First-principles data

HFeO₂ (space group Pmn2₁, #31), (001) in-plane biaxial strain of +1.6% by DFT (PBEsol) -> electronic DOS in a window of about ±0.2 eV centered on the Fermi energy 0.486 states/eV per atom, electron spin polarization in an energy window around E_F -99.42 %, maximum site-projected spin moment 0.912 μ_B, strain energy per atom 3.970 meV/atom, average in-plane stress (tensile positive) 5.942 GPa; vs observed: unstrained HFeO2 (α (goethite), Pnma): ordered moment 4 μB (for Fe)
CuSnF₆ (space group R3̄, #148), uniaxial strain ε = -1% along [0001] by DFT (PBEsol) -> electronic DOS in a window of about ±0.2 eV centered on the Fermi energy 0.507 states/eV per atom, electron spin polarization in an energy window around E_F -100 %, maximum site-projected spin moment 0.769 μ_B, strain energy per atom 0.119 meV/atom, σ_uniaxial (tensile > 0) -0.495 GPa
Sn₂Pb₃CGe₄ (space group Imm2, #44) by DFT (PBEsol) -> electronic DOS in a window of about ±0.2 eV centered on the Fermi energy 0.182 states/eV per atom
Co₃Au (space group Pm3̄m, #221) by DFT (PBEsol) -> electronic DOS in a window of about ±0.2 eV centered on the Fermi energy 1.060 states/eV per atom, avg. Fermi velocity v_F 3.448 10⁵ m/s, electron spin polarization in an energy window around E_F -74.59 %, polycrystalline shear modulus in the Voigt-Reuss-Hill approximation 106.9 GPa, polycrystalline Young's modulus (Hill) 274.9 GPa, C11 310.8 GPa
YTiFe₄ (space group F4̄3m, #216) by DFT-LDA (remark: doubtful) -> electronic DOS in a window of about ±0.2 eV centered on the Fermi energy 1.034 states/eV per atom, electron spin polarization in an energy window around E_F 3.78 %, maximum site-projected spin moment 1.589 μ_B
BaBi₂ (space group P6/mmm, #191), cell parameters taken from BaSb₂ by DFT (PBE) -> electronic DOS in a window of about ±0.2 eV centered on the Fermi energy 0.574 states/eV per atom
hafnium diselenide (HfSe₂) (space group P6₃/mmc, #194) by DFT-LDA (remark: doubtful) -> electronic DOS in a window of about ±0.2 eV centered on the Fermi energy 0.212 states/eV per atom
InAlPSb (space group R3m) by DFT (r2SCAN) -> electronic DOS in a window of about ±0.2 eV centered on the Fermi energy 0.031 states/eV per atom
NbReS₂Se₂ (space group P6̄m2, #187) by rev-vdW-DF2 -> electronic DOS in a window of about ±0.2 eV centered on the Fermi energy 0.731 states/eV per atom, electron spin polarization in an energy window around E_F 15.97 %, maximum site-projected spin moment 0.300 μ_B
NiCuAl (space group Pmmm, #47) by DFT (PBEsol) -> electronic DOS in a window of about ±0.2 eV centered on the Fermi energy 0.639 states/eV per atom
Co4HfNbSi4 (space group Cmmm), +1.6% biaxial strain in the (010) plane by DFT (PBE) -> electronic DOS in a window of about ±0.2 eV centered on the Fermi energy 0.578 states/eV per atom, strain energy per atom 7.048 meV/atom, average in-plane stress (tensile positive) 5.212 GPa
ReSTe (space group R3m, #160) by DFT-LDA -> electronic DOS in a window of about ±0.2 eV centered on the Fermi energy 0.598 states/eV per atom, avg. Fermi velocity v_F 4.245 10⁵ m/s
1T-platinum diselenide (space group P3̄m1, #164), (0001) in-plane biaxial strain of +2.4% by PBE+D3(BJ) -> electronic DOS in a window of about ±0.2 eV centered on the Fermi energy 0.253 states/eV per atom, strain energy per atom 13.02 meV/atom, average in-plane stress (tensile positive) 4.434 GPa
PbVCSn (space group P3m1, #156) by DFT (r2SCAN) -> electronic DOS in a window of about ±0.2 eV centered on the Fermi energy 0.531 states/eV per atom, avg. Fermi velocity v_F 3.497 10⁵ m/s, electron spin polarization in an energy window around E_F -1.35 %, maximum site-projected spin moment 2.143 μ_B
InAlSe₂Te (space group Cm, #8), uniaxial strain ε = -0.75% along [100] by DFT-LDA -> electronic DOS in a window of about ±0.2 eV centered on the Fermi energy 0.161 states/eV per atom
HfMoN2 (space group P-6m2), -3% uniaxial strain along [1-100] by DFT (PBE) -> electronic DOS in a window of about ±0.2 eV centered on the Fermi energy 0.250 states/eV per atom, avg. Fermi velocity v_F 2.930 10⁵ m/s, strain energy per atom 13.99 meV/atom, σ_uniaxial (tensile > 0) -13.62 GPa
fcc cesium by WC -> electronic DOS in a window of about ±0.2 eV centered on the Fermi energy 1.246 states/eV per atom, avg. Fermi velocity v_F 5.407 10⁵ m/s
TaMo3N4 (space group P2/m) by DFT (PBEsol) -> electronic DOS in a window of about ±0.2 eV centered on the Fermi energy 0.466 states/eV per atom
AgPbN (space group P6₃mc, #186), cell parameters taken from AgSnN by SCAN (remark: doubtful) -> electronic DOS in a window of about ±0.2 eV centered on the Fermi energy 0.041 states/eV per atom
MnRuP₂ (space group P2₁/m, #11), (100) in-plane biaxial strain of -4.5% by rev-vdW-DF2 -> electronic DOS in a window of about ±0.2 eV centered on the Fermi energy 0.362 states/eV per atom, strain energy per atom 66.74 meV/atom, average in-plane stress (tensile positive) -20.32 GPa
InAl₂N₂As (space group P3m1, #156) by DFT (PBEsol) -> electronic DOS in a window of about ±0.2 eV centered on the Fermi energy 0.139 states/eV per atom
Pb2TiRuO6 (space group P4/mmm) by DFT (PBE) -> electronic DOS in a window of about ±0.2 eV centered on the Fermi energy 0.365 states/eV per atom
Sn₂S₂SeTe (space group P3m1, #156) by rev-vdW-DF2 -> electronic DOS in a window of about ±0.2 eV centered on the Fermi energy 0.536 states/eV per atom
NaNiTe2 (space group C2/c) by LAK -> electronic DOS in a window of about ±0.2 eV centered on the Fermi energy 0.340 states/eV per atom, electron spin polarization in an energy window around E_F -25.82 %, maximum site-projected spin moment 0.597 μ_B